LDA predicts that the (010) surface of ZrCuGa (Pnma) (8.3 Å film) (remark: doubtful: it includes the strain energy of another functional's geometry) has a surface formation energy of 2.13 J m-2.

MACE-MPA-0 (machine-learned potential) gives the (110) surface of MgRuNiGa (F-43m) (10.5 Å film) a surface formation energy of 1.45 J m-2.

MS-B86bl predicts that a (101)-oriented tetragonal Ag1 V1 Zr1 surface (P4/nmm, #129) (11.8 Å thick) (remark: doubtful: it includes the strain energy of another functional's geometry) has a surface formation energy of 1.72 J m-2.

HSE predicts that a (10$\bar{1}$0)-oriented hexagonal In3 Ir2 Ti3 surface (P$\bar{6}$2m, #189) (6.3 Å thick) (remark: doubtful: it includes the strain energy of another functional's geometry) has a surface formation energy of 2.04 J m-2.

GGA-PBEsol gives a (001)-oriented tetragonal La4 O1 Zn2 surface (I4/mmm, #139) (7.3 Å thick) a surface formation energy of 0.68 J m-2.

GGA-PBEsol predicts that a (110)-oriented tetragonal Ca1 Zn5 Zr4 surface (P4/mmm, #123) (9.5 Å thick) has a surface formation energy of 1.49 J m-2.

r²SCAN+SOC gives the (110) surface of TaV4Mo5 (P4/mmm) (8.7 Å film) (remark: doubtful: it includes the strain energy of another functional's geometry) a surface formation energy of 2.81 J m-2.

MS-B86bl gives a (11$\bar{2}$0)-oriented hexagonal Sn1 Zr2 surface (P6$_{3}$/mmc, #194) (10.0 Å thick) (remark: doubtful: it includes the strain energy of another functional's geometry) a surface formation energy of 1.39 J m-2.

LDA predicts that a (11$\bar{2}$0)-oriented trigonal Mg1 Ni2 Si2 Y1 surface (P$\bar{3}$m1, #164) (8.1 Å thick) (remark: doubtful: it includes the strain energy of another functional's geometry) has a surface formation energy of 1.71 J m-2.

HISS gives a (110)-oriented tetragonal Co1 Fe1 Zn1 surface (I4mm, #107) (10.1 Å thick) (remark: doubtful: it includes the strain energy of another functional's geometry) a surface formation energy of 1.65 J m-2.

HISS gives a (10$\bar{1}$1)-oriented hexagonal Cu2 Nb1 surface (P6/mmm, #191) (10.5 Å thick) (remark: doubtful: it includes the strain energy of another functional's geometry) a surface formation energy of 2.17 J m-2.

HSE gives a (10$\bar{1}$0)-oriented hexagonal Hf6 P1 Si2 surface (P$\bar{6}$2m, #189) (18.6 Å thick) (remark: doubtful: it includes the strain energy of another functional's geometry) a surface formation energy of 2.35 J m-2.

r²SCAN+rVV10 gives a (001)-oriented orthorhombic Cu1 Fe1 Pd3 surface (Cmcm, #63) (7.7 Å thick) (remark: doubtful: it includes the strain energy of another functional's geometry) a surface formation energy of 2.16 J m-2.

PET-OMat-S (machine-learned potential) predicts that a (001)-oriented monoclinic Ag1 La2 Ni1 Zn1 surface (P2$_{1}$/m, #11) (13.8 Å thick) has a surface formation energy of 0.60 J m-2.

r²SCAN gives the (110) surface of Ce2Ru2Al (Cmce) (10.1 Å film) (remark: doubtful: the cells may differ in a second way, such as a distortion that only some of them made, so their differences needn't come from the stated change) a surface formation energy of 1.17 J m-2.

HSE gives a (11$\bar{2}$0)-oriented trigonal ordered In$_{0.25}$Al$_{0.75}$P$_{0.25}$As$_{0.75}$ surface (P3m1, #156) (8.1 Å thick) a surface formation energy of 0.62 J m-2.

optB86b-vdW predicts that a (010)-oriented orthorhombic Mo1 Ta1 W2 surface (Imm2, #44) (6.7 Å thick) (remark: doubtful: it includes the strain energy of another functional's geometry) has a surface formation energy of 3.49 J m-2.

HSE predicts that the (110) surface of TiWMoAl (F-43m) (4.4 Å film) (remark: doubtful: it includes the strain energy of another functional's geometry) has a surface formation energy of 2.34 J m-2.

GGA-PBEsol gives a (001)-oriented tetragonal Mo2 O6 W1 surface (P4$_{2}$/mnm, #136) (4.0 Å thick) a surface formation energy of 1.62 J m-2.

r²SCAN gives the (101) surface of RuCuAl4 (P4/nbm) (11.7 Å film) (remark: doubtful: it includes the strain energy of another functional's geometry) a surface formation energy of 1.43 J m-2.

rSCAN gives a (010)-oriented anticotunnite dilithium sulfide surface (7.5 Å thick) (remark: doubtful: it includes the strain energy of another functional's geometry) a surface formation energy of 0.58 J m-2.

PBEsol+SOC gives a (100)-oriented tetragonal Co2 Ni1 Ta1 surface (I$\bar{4}$m2, #119) (3.6 Å thick) a surface formation energy of 2.98 J m-2.

r²SCAN gives the (11-20) surface of InGa3P3Sb (P3m1) (6.0 Å film) a surface formation energy of 0.61 J m-2.

HSE predicts that a (100)-oriented orthorhombic Zn3 Zr2 surface (Fdd2, #43) (9.3 Å thick) (remark: doubtful: it includes the strain energy of another functional's geometry) has a surface formation energy of 1.81 J m-2.